DFT results

Task: estimate the rev-vdW-DF2 result for the band of the antisymmetric C-H stretch of CH2 bonded to C and Si (mixed with the antisymmetric C-H stretch of CH2 bonded to two C; one mode per cell) at the reacting site after the step O-H* + Si(nPr)(OMe)3 → O-Si(nPr)(OMe)2* + MeOH on α-cristobalite SiO2(101) with 4.9 single silanols per nm² (1.6 nm² cell) (remark: not checked against measurements; the product may have lower forms).
Answer: IR intensity per cell from the dynamic dipole normal to the surface 0.0 km/mol

Task: estimate the rev-vdW-DF2 result for the band of the Si-As stretch of AsH2 bonded to Si (mixed with the motion of the slab's own bonds; one mode per cell) at the reacting site after the step AsH3(g) → AsH2* + H* (at the two atoms of one dimer (bare Si and bare Ge)) on adsorbate-free Si(001)-(2x1) (2.4 nm² surface cell) (remark: not checked against measurements; the product may have lower forms; less sure, as it couples to atoms that were held).
Answer: IR intensity per cell from the dynamic dipole normal to the surface 1.2 km/mol